HSE06 hybrid DFT run on perovskite SrHfS3 in Pnma, No. 62 finished: theoretical Eg^dir = 2.32 eV